Compound & System & Functional & Molar reaction entropy Δ$_{r}$S at T = 298 K and p = 1 bar [J/(mol K)] & Zero-point energy correction to the reaction enthalpy [kJ mol⁻¹] \\
\hline
gas-phase reaction Ru(C2H5)Cp(CO)2 + Si(O)(OSiH3)3 → Ru(C2H4)Cp(CO)2 + Si(OH)(OSiH3)3 & second reactant: a molecular model of a non-bridging oxygen, which is an Si-O radical; surface modeled: silica & ωB97X-D3(BJ) & 3.2 & -7.8 \\